Calculations on BeHgSn$_2$As$_4$ in No. 82 with HSE yield a computed electronic band gap of 0.47 eV.
With r²SCAN, we obtain for BaVNiAs2 in I-4m2 a computed electronic band gap of 0.00 eV.
Calculations on YCuSnSe$_2$S in No. 9 with GW (G0W0@r2SCAN) yield a computed electronic band gap of 1.82 eV.
With DFT-LDA, we obtain for ZrIrPtAu in Pmmm a computed electronic band gap of 0.00 eV.
With r2SCAN-L, we obtain for Ta$_2$Mo$_3$W in No. 65 a computed electronic band gap of 0.00 eV.
Calculations on CsNa$_2$SbS$_4$ in No. 121 with DD-r2SCANH yield a computed electronic band gap of 4.75 eV.
Calculations on K$_2$NaSbO$_4$ in No. 82 with WC yield a computed electronic band gap of 2.71 eV.
Calculations on ZnSe in No. 160 with GGA-PBEsol yield a computed electronic band gap of 1.27 eV. Experiment gives ZnSe (F-43m) a band gap of 2.58 eV (298 K).
Calculations on Cu2CdPbS4 in I-42m with rSCAN yield a computed electronic band gap of 0.00 eV.
Calculations on MoRh$_2$Zn in No. 123 with HISS yield a computed electronic band gap of 0.00 eV.
Calculations on Rh$_3$Pt in No. 221 with HSE yield a computed electronic band gap of 0.00 eV.
Calculations on Cd$_3$Hg$_2$S$_5$ in No. 160 (-3% uniaxial strain along [0001], other dimensions held) with CAM-B3LYP yield a computed electronic band gap of 3.67 eV.